trigonal Ba2MgH6 (P-3m1, No. 164) / DFT (r2SCAN) / lightest principal electron mass: 0.21 m0 / electron effective mass in the heaviest direction: 0.80 m0 / electron density-of-states effective mass: 0.84 m0 / splitting between the lowest and next conduction bands at the conduction band minimum: 1.08 eV / minimum energy separation to the next conduction band for states near the CBM: 0.92 eV / minimum eigenvalue of the hole effective-mass tensor: 0.58 m0
rhombohedral NaSbTe2 (R-3m, No. 166) / r2SCAN+rVV10 (remark: without LO-TO splitting) / highest phonon wavenumber at q = 0 (without LO–TO splitting): 169 cm-1
Zr2Se3S3 (Pm) / a calculation of effective masses (r2SCAN on HSE06+D3's structure, without spin-orbit coupling) / absolute VBM offset between spin channels: 0.00 eV
SnAsBr (P-3m1) / r2SCAN+rVV10 with independent particles and r2SCAN+rVV10's gap, where absorption reaches 1 per μm / photon energy at α = 1 × 10⁴ cm⁻¹: 1.17 eV
hexagonal DyRh3B2 (P6/mmm, No. 191) / DFT (r2SCAN) / formation enthalpy: -0.79 eV/atom
Mo5Re3 (P-4m2) / DFT-PBEsol / room-temperature resistivity: 53.3 uOhm cm
monoclinic CaBr2Cl4 (P2/m, No. 10) / DFT (r2SCAN) / formation enthalpy: -1.15 eV/atom
Mo4Ni3Al5B4 (Pmmm) / DFT-PBEsol / calculated energy band gap: 0.00 eV
rhombohedral Mg2BiI (R-3m, No. 166) / DFT (r2SCAN) / density: 4.99 g cm⁻³ / energy relative to competing phases: 49 meV/atom / cohesive energy per atom: 2.35 eV/atom
tetragonal InAlSb2 (P-4m2, No. 115), gap: HSE06, wavelength: 589, thickness: 500 / r2SCAN+rVV10 / calculated Kane energy EP of the lowest direct interband transition: 11.00 eV
rock-salt strontium oxide (Fm-3m, No. 225) / a calculation of effective masses (r2SCAN on HSE06's structure, without spin-orbit coupling) / average effective mass of holes: 1.40 m0 / electron density-of-states effective mass: 1.20 m0 / lightest principal electron mass: 0.52 m0 / electron effective mass in the heaviest direction: 0.52 m0 / splitting between the lowest and next conduction bands at the conduction band minimum: 4.72 eV / m*_DOS,h: 4.87 m0 [lab value: electron mass = 0.77 m_e (polaron, Hall mobility)]
tetragonal K2O (dipotassium oxide) (P42/mnm, No. 136) / an independent-particle absorption spectrum (r2SCAN, shifted to HSE06's gap) / Δn(589 nm): 0.292 / n(589 nm): 1.99 / calculated blueshift of the optical absorption onset from the electronic band gap: 0.21 eV
rhombohedral AuScS2 (R-3m, No. 166) / DFT (r2SCAN) (remark: without LO-TO splitting) / highest phonon wavenumber at q = 0 (without LO–TO splitting): 416 cm-1
orthorhombic Os2AlSi (Pmma, No. 51) / DFT (r2SCAN) / cell volume per atom: 13.0 A^3/atom
rhombohedral SrSnSe2 (R-3m, No. 166) / DFT (r2SCAN) / cell volume per atom: 29.5 A^3/atom
trigonal ZnGeP2O7 (P3, No. 143) / hybrid DFT (HSE06) / calculated energy band gap: 5.91 eV
monoclinic RbAgCdS2 (P21/c, No. 14), temperature: 300 / r2SCAN+rVV10 / LTC in the direction of easiest heat flow at room temperature from the phonon Boltzmann equation at the r2SCAN level: 0.62 W/(m K) / r2SCAN-BTE orientationally averaged lattice thermal conductivity at room temperature in the isotopically pure limit: 0.59 W/(m K) / τ_4ph⁻¹/τ_tot⁻¹ for heat-carrying modes (r2SCAN-BTE, T = 300 K): 17 % / cutoff MFP giving half of the total lattice thermal conductivity at room temperature by the BTE with the r2SCAN meta-GGA: 24.0 nm
portlandite (slaked lime) / HSE06+D3 / magnetization M: 0.00 μ_B/atom
tetragonal HgZrV2O8 (I-4, No. 82) / DFT (r2SCAN) / cell volume per atom: 11.3 A^3/atom
tetragonal BiPaO4 (P4/mmm, No. 123) / DFT (r2SCAN) / cell volume per atom: 13.7 A^3/atom
tetragonal Th2Sb3Se (P4mm, No. 99) / phonons alone in PBEsol, at 300 K / electron mean free path at room temperature: 13.4 nm
ZrRhSi (Pnma) / r2SCAN, for the best-conducting or the mean polarisation / lowest plasmon energy (best-conducting or mean polarization): 19.55 eV
KScOF2 (P4/mmm) / DFT (r2SCAN) / cell volume per atom: 14.1 A^3/atom
Ca3Rh2O6 (C2/m) / DFT (r2SCAN) / formation enthalpy: -2.18 eV/atom